Calculations on a neutral V<sub>O</sub> center in Sc<sub>3</sub>AuO (space group I4/mcm) (supercell of 30 atoms) with r2SCAN meta-GGA yield a D(E) averaged from about 0.4 eV below to about 0.4 eV above E<sub>F</sub> of 0.421 states/eV per atom.
Calculations on Hf<sub>3</sub>VO<sub>8</sub> (space group C2/m) with PBE0 yield a calculated ε(lowest unoccupied) − ε(highest occupied) of 3.538 eV and a largest local spin magnetic moment μ<sub>spin</sub> of 0.881 Bohr magnetons.
Calculations on the (11-20) surface of KErTe2 (space group R-3m) (4.4 Å film) with HSE06 hybrid DFT yield a largest local spin magnetic moment μ<sub>spin</sub> of 2.980 Bohr magnetons.
Calculations on a neutral Se interstitial in Cd2Zn4S5Se (space group Cm) (36-atom cell, from the pure elements) with DFT (PBEsol) yield an E<sub>form</sub> of 1.84 eV.
Calculations on the (010) surface of Ca<sub>2</sub>NiC<sub>2</sub> (space group P-3m1) (t<sub>film</sub> = 4.4 Å) with DFT (PBEsol) yield a ⟨d<sub>NN</sub>⟩ of 1.884 angstrom, a film thickness (nucleus to nucleus) of 2.929 angstrom and a min. internuclear distance of 1.309 angstrom.
Calculations on Te substituting for P (4-fold site) in MgP2 (space group Cmce) (1 in 24) with HSE06 hybrid DFT yield a calculated largest energy gap near the Fermi level of 0.961 eV and a calculated ε(lowest unoccupied) − ε(highest occupied) of 0.000 eV.
With TASK, we obtain for the (001) surface of Ir<sub>2</sub>Rh (space group I4<sub>1</sub>/amd) (t<sub>film</sub> = 17.2 Å) a D(E) averaged from about 0.2 eV below to about 0.2 eV above E<sub>F</sub> of 1.020 states/eV per atom.
Calculations on the (100) surface of LaPdSb<sub>2</sub> (space group P4/nmm) (t<sub>film</sub> = 8.9 Å) with DFT (PBEsol) yield a ⟨d<sub>NN</sub>⟩ of 2.812 angstrom, a film thickness (nucleus to nucleus) of 7.402 angstrom and a min. internuclear distance of 2.614 angstrom.
With r2SCAN+D3(BJ), we obtain for a sheet of TiMoSe<sub>4</sub> (space group C2/m) (1-layer slab) a WF of 5.80 eV.
With BEEF-vdW, we obtain for the (110) surface of MgRuRhSi (space group F-43m) (t<sub>film</sub> = 6.3 Å) (remark: doubtful) a D(E) averaged from about 0.2 eV below to about 0.2 eV above E<sub>F</sub> of 0.656 states/eV per atom.
Calculations on a Mn<sub>In</sub> center (11-fold site) in Ni<sub>2</sub>In<sub>3</sub> (space group P-3m1) (1 in every 18 substituted) with DFT (PBEsol) yield a substitutional energy of 0.94 eV.
Calculations on a Hf<sub>In</sub> center (6-fold site) in In<sub>3</sub>Se<sub>4</sub> (space group R-3m) (1 in every 12 substituted) with HSEsol yield a D(E) averaged from about 0.4 eV below to about 0.4 eV above E<sub>F</sub> of 0.267 states/eV per atom.
With DFT-LDA, we obtain for a sheet of HgTeCl (space group P-1) (2L) an electron affinity (EA) of 4.71 eV.
With MS0, we obtain for LiZrCu<sub>2</sub>Au<sub>2</sub> (space group Imm2) a D(E) averaged from about 0.4 eV below to about 0.4 eV above E<sub>F</sub> of 0.505 states/eV per atom.
With rVV10, we obtain for a sheet of GeSiS<sub>3</sub> (space group P2<sub>1</sub>/c) (1-layer slab) a calculated direct gap E<sub>g</sub>,dir of 2.280 eV.
With r2SCAN+D3(BJ), we obtain for a sheet of Hf<sub>2</sub>TiSe<sub>6</sub> a calculated largest energy gap near the Fermi level of 0.457 eV and a calculated ε(lowest unoccupied) − ε(highest occupied) of 0.457 eV.
With r2SCAN meta-GGA, we obtain for La substituting for Ba in Ba2LuTaO6 (space group Fm-3m) (1 in 8) a lattice constant a of 8.366 angstrom, an average nearest-neighbor distance at the 12-coordinate dopant site of 2.873 angstrom and a relative change in mean atomic volume of -0.682 %.
Calculations on ZrCo<sub>4</sub>P<sub>2</sub> (space group P4<sub>2</sub>/mnm) with HSE06 hybrid DFT yield a D(E) averaged from about 0.4 eV below to about 0.4 eV above E<sub>F</sub> of 0.203 states/eV per atom, a spin polarisation of the electronic states near the Fermi level of 18.81 % and a largest local spin magnetic moment μ<sub>spin</sub> of 1.698 Bohr magnetons.
Calculations on Mg<sub>3</sub>Y<sub>2</sub>Au<sub>2</sub> (space group Cmmm) with rMS-RPBEl yield a D(E) averaged from about 0.4 eV below to about 0.4 eV above E<sub>F</sub> of 0.586 states/eV per atom.
Calculations on the (100) surface of Pd<sub>4</sub>Sn (space group Fdd2) (t<sub>film</sub> = 4.8 Å) with r2SCAN meta-GGA yield a ⟨d<sub>NN</sub>⟩ of 2.716 angstrom, a film thickness (nucleus to nucleus) of 2.397 angstrom and a min. internuclear distance of 2.714 angstrom.
Calculations on the (100) surface of Y<sub>2</sub>Cu<sub>2</sub>O<sub>5</sub> (space group C2/m) (t<sub>film</sub> = 11.5 Å) with DFT (PBEsol) yield a D(E) averaged from about 0.2 eV below to about 0.2 eV above E<sub>F</sub> of 0.311 states/eV per atom.
Calculations on a neutral Ir vacancy (site 3 of 3) in Hf2Ir5Pt (space group Pbam) (32-atom cell) with MS-PBEl yield a D(E) averaged from about 0.4 eV below to about 0.4 eV above E<sub>F</sub> of 0.656 states/eV per atom.
With HSE06 hybrid DFT, we obtain for the (10-10) surface of ScCoGe (space group P-62m) (t<sub>film</sub> = 11.0 Å) a calculated band gap E<sub>g</sub> of 0.00 eV.
With r2SCAN meta-GGA, we obtain for the (010) surface of ZrTi<sub>5</sub>C<sub>6</sub> (space group C2/m) (t<sub>film</sub> = 13.9 Å) a ⟨d<sub>NN</sub>⟩ of 2.127 angstrom, a film thickness (nucleus to nucleus) of 12.49 angstrom and a min. internuclear distance of 2.043 angstrom.